Simulation summary

## pristine Co(0001), B atom (in B2H5; bonded to 3 H and B, and to 3 Co of the surface; one of 2 alike) of reacted B2H6 (split into B2H5 (on Co) and H (on Co)), coverage 1.19 per nm²
PBEsol ΔSCF on r2SCAN+rVV10 geometries results
remark: its lab check passed, but had no case like this; other products may be lower
core-level B 1s binding energy (from the Fermi level, calibrated to one measured line): 188.89 eV

## H-terminated Ge(100)-(2×1) (one H per dimer atom), etch step (*Ge)GeF3 + HF(g) + H2O(g) → *GeH + GeF4(g) + H2O(g) (HF breaking the last Ge-Ge back bond, with H2O as the proton's relay; once the site has reacted with 2 HF), 1.28 nm² cell
transition-state theory on HSE06-D3(BJ)//r2SCAN+rVV10 with a ωB97M-V cluster correction results
remark: r2SCAN+rVV10 missed its lab check on barriers
log10 of the rate constant of crossing the barrier in s⁻¹ (from the adsorbed state, 25 °C): -30.5
log10 of the rate constant of crossing the barrier in s⁻¹ (from the adsorbed state, 250 °C): -12.9
log10 of the rate constant of crossing the barrier in s⁻¹ (from the adsorbed state, 600 °C): -3.5

## amorphous In-Ga mixed oxide with a molar In-to-Ga ratio of 1:1, O atom (bonded to 3 In and 1 Ga; 2.88 Å from the defect) at an O vacancy holding one H (charge +1; as H on metal; the missing O was bonded to 3 In; nearest metals In at 2.0 Å, In at 2.1 Å, In at 2.5 Å, Ga at 3.2 Å and In at 3.5 Å)
HSE06 on r2SCAN geometries results
remark: such values missed their lab check; a learned potential made the glass
quadrupole coupling C_Q of ¹⁷O: 2.28 MHz

## Al-doped anatase TiO2 with 1 Al on the Ti sublattice and 1 H at interstitial sites per 8 f.u., lowest arrangement found, stress-free, space group P1, the ideal anatase cell's axes a ≤ b
r2SCAN+rVV10 results
remark: this method missed its lab check
soft-mode frequency along a: 202 cm-1
soft-mode frequency along b: 154 cm-1
soft-mode frequency along c: 352 cm-1
soft-mode share of the ionic permittivity along a: 0.18
soft-mode share of the ionic permittivity along b: 0.16
soft-mode share of the ionic permittivity along c: 0.31

## gas-phase dissociative ionization e⁻ + 4-FC6H4NH2 → C6H4F⁺ (SMILES Fc1cc[c]cc1) + NH2 + 2 e⁻, parent molecule: 4-fluoroaniline
PBE0-D3(BJ)//ωB97X-D3(BJ) results
thermochemical threshold energy at 0 K: 12.98 eV

## a-SiO2 (4.1 OH/nm²), etch step (*O)3SiCl + HF(g) → (*O)2SiClF + *OH (HF breaking the Si-O back bond), at the Si that starts bonded to O at 1.61, O at 1.63, O at 1.64 and Cl at 2.01 Å, whose 1.64 Å bond breaks, 1.45 nm² cell
HSE06-D3(BJ)//r2SCAN+rVV10 with a CCSD(T) cluster correction results
remark: r2SCAN+rVV10 missed its lab check on barriers; one patch of a glass that a learned potential made; one site of one small amorphous model; the surface is metastable, as it has a lower form
activation barrier (from the adsorbed state): 1.58 eV
transition-state energy (relative to the separated reactants): 0.96 eV
reverse barrier: 2.13 eV

## MoO2Cl2* → MoOCl2* + O* on Cl-precovered, Si-terminated tetragonal MoSi2(112) (4.8 Cl/nm²), 1.24 nm² cell
optB88-vdW//rev-vdW-DF2 results
remark: the same calculation in rev-vdW-DF2 missed its lab check on clean surfaces' barriers; the saddle has no imaginary mode on a rigid slab; the surface itself rearranges; the layer rearranges into a higher form than its reference, and a lower one may exist
energy of the transition state relative to the gas-phase reactant: -1.86 eV
energy of the transition state less that on the clean surface, both relative to the gas: 0.69 eV

## Si-N bond breaking in silicon nitride (modeled by the cluster Si(NH2)3-NH2) by H2O with assistance from 1,2-ethanediamine in aqueous solution, 3 further explicit waters, etchant at 1 mol/L, associative path
LC-ωPBE-D3(BJ)/SMD//B3LYP-D4 results
remark: this method missed its lab check; the change with temperature is unreliable; ωB97M-V's Si-N barriers are far below those from measured etch rates
log10 of the Eyring rate per bond in s⁻¹ (80 °C, 1 mol/L of etchant): 2.5